Formula; Symmetry; Functional; Static relative permittivity
MgFr₂H₄; I4/mmm; DFT (PBEsol); 10